Computed values

a single Cu adatom on Si(111), with one H on each top Si atom by transition-state theory on rev-vdW-DF2 with r2SCAN+rVV10's prefactor (remark: the same calculation in r2SCAN+rVV10 missed its lab check on barriers; the adatom is metastable, as it's lower once it enters or rearranges the surface; only a scale, as the barrier is under 3 kT) -> jump rate per path along the easiest diffusion direction at 25 °C 2.2e+11 s⁻¹, jump rate per path along the easiest diffusion direction at 100 °C 3.7e+11 s⁻¹, jump rate per path along the easiest diffusion direction at 250 °C 6.6e+11 s⁻¹, jump rate per path along the easiest diffusion direction at 400 °C 9.1e+11 s⁻¹
lutetium osmium silicide LuOs₂Si₂ (I4/mmm, No. 139), r2SCAN-relaxed structure by HSE06 + Boltzmann transport with a constant relaxation time (remark: the same calculation in r2SCAN missed its lab check on Hall coefficients for a constant mean free path) -> normal Hall coefficient at 295 K (low field along a, negative for n-type conduction) 2.01 ×10⁻¹⁰ m³/C, ordinary part of the weak-field Hall coefficient at 295 K for H//c (R_H < 0 if electron-like) 1.46 ×10⁻¹⁰ m³/C, direction-averaged ordinary low-field Hall coefficient R_H at 295 K (negative for electrons) 1.83 ×10⁻¹⁰ m³/C
a-In–Ga–Zn–O with cation ratio In:Ga:Zn = 1:1:4, O atom (bonded to 1 Ga and 3 Zn; to 1 Ga and 2 Zn without the defect; 2.41 Å from the defect) at an O vacancy holding one H (charge -1; as H on metal; the missing O was bonded to 1 Ga and 2 Zn; nearest metals Zn at 1.6 Å, Zn at 1.7 Å, Zn at 2.1 Å, Zn at 2.2 Å and Zn at 3.3 Å) by HSE06 on r2SCAN geometries (remark: such values missed their lab check; a learned potential made the glass; it may ionize in a larger cell; metals trap two of the electrons, and in HSE06 such forms are almost never as stable as charge +1; includes a lasting rearrangement of the glass) -> ¹⁷O QCC (C_Q) 2.14 MHz
amorphous InGaZnO4 of low density (5.24 g/cm³), O atom (bonded to 2 In and 1 Zn; 3.12 Å from the defect) at interstitial H (charge -1; as a hydroxyl; nearest metals Zn at 2.4 Å, In at 2.6 Å, In at 3.0 Å, Ga at 3.2 Å and Ga at 3.2 Å) by LAK on r2SCAN geometries (remark: such values missed their lab check; a learned potential made the glass; metals trap two of the electrons, and in HSE06 such forms are almost never as stable as charge +1; includes a lasting rearrangement of the glass) -> ¹⁷O QCC (C_Q) 4.04 MHz
amorphous Al2O3 with 7.2 OH per nm², Mo(CO)6 adsorbed on a full inhibitor layer of methanesulfonic acid (bound by MeSO3H + OH* → CH3SO3* + H2O; 3.6 per nm²), less one molecule per cell,, 1.11 nm² cell by r2SCAN+rVV10 (remark: not checked against measurements; one patch of a glass that a learned potential made; the slab has a lower form) -> molecular E_ads, negative for exothermic adsorption -0.75 eV
bare Ru(0001) slab, reaction Ru(tmm)(CO)3 → C7H5O3Ru* + H* (by C-H scission; Ru(tmm)(CO)3 = tricarbonyl(trimethylenemethane)ruthenium) at a full inhibitor layer of 1,3-dimethylimidazol-2-ylidene (bound by IMe → C5H7N2* + ½ H2; 3.8 per nm²), less one molecule per cell,, 1.57 nm² slab cell, gas phase at 10 Pa by transition-state theory on optB88-vdW//r2SCAN+rVV10 (remark: not checked against measurements; assumes that the H is carried off; from a constrained structure, not a true saddle; the top may be a constrained point on the way into the layer; with estimated vibrations) -> log10 of the site-normalised net rate (s⁻¹) at 150 °C, parallel reactions not considered -3.4, log10 of the site-normalised net rate (s⁻¹) at 250 °C, parallel reactions not considered -3.0, log10 of the site-normalised net rate (s⁻¹) at 350 °C, parallel reactions not considered -2.7
cleavage of fluorine from surface-bound SiF₃CH₃, with SiF₂CH₃ and F both staying adsorbed, on tetragonal WSi₂(112) terminated by silicon by rev-vdW-DF2 -> Si-F bond length in the transition state (breaking bond) 1.82 Å, TS imaginary mode frequency with a frozen slab (absolute value) 154 cm^-1, Bader charge on the adsorbate in the transition state (net) -0.41 e, change in forward activation energy on including zero-point energy -0.04 eV
amorphous SiO2 with 4.1 OH per nm², reaction O-H* + MoCl5 → O-MoCl4* + HCl at a full inhibitor layer of trimethoxy(phenyl)silane (bound by SiPh(OMe)3 + H* → SiC8H11O2* + CH4O; 2.1 per nm²), less one molecule per cell,, 1.45 nm² cell by r2SCAN+rVV10 (remark: one patch of a glass that a learned potential made; the reference layer relaxed to a lower form; the slab has a lower form) -> Bader partial charge on the reacting O atom in the transition-state structure -1.33 e, Bader partial charge on the reacting H atom in the transition-state structure 0.50 e, Bader partial charge on the reacting Mo atom in the transition-state structure 2.19 e, Bader partial charge on the reacting Cl atom in the transition-state structure -0.48 e
gas-phase ligand-exchange reaction PtCl₂(CO)₂ + SiH₃N(CH₃)₂ → Pt(N(CH₃)₂)Cl(CO)₂ + SiH₃Cl by PW6B95-D3(BJ)//ωB97X-D3(BJ) (remark: not checked against measurements) -> 298 K reaction enthalpy 42.1 kJ mol⁻¹
*CH₃CHC → *CH₂CHC + *H over Mo(110) by rev-vdW-DF2 (remark: this method missed its lab check) -> energy barrier for the surface reaction from the adsorbed initial state 0.34 eV
SiC (polytype 3C, space group F-43m, dopant Sb, C-site dopant occupancy 3.7%, concentration 1.8×10²¹ cm⁻³), periodic dopants in the neutral charge state, lattice vectors of the r2SCAN-relaxed undoped host, spin-orbit effects omitted by HSE06 on r2SCAN geometries (remark: not checked against measurements; the valence band edge is ill-defined) -> calculated mean energy of the Sb p level in the gap (above the valence band edge) 0.51 eV, calculated bottom of the Sb p level in the gap (above the valence band edge) 0.33 eV, calculated top of the Sb p level in the gap (above the valence band edge) 0.77 eV, occupation of the Sb p level between the VBM and CBM 100 %, share on Sb of the Sb p level in the gap 34 %
the reaction cod* → cyclo[CH2CH2CHCHCH2CHCHCH]* + H* on Cu(111), cod: 1,5-cyclooctadiene by r2SCAN+rVV10//rev-vdW-DF2 (remark: the same calculation in rev-vdW-DF2 missed its lab check) -> energy barrier for the surface reaction from the adsorbed initial state 0.88 eV, TS energy vs. gas-phase reactant -0.06 eV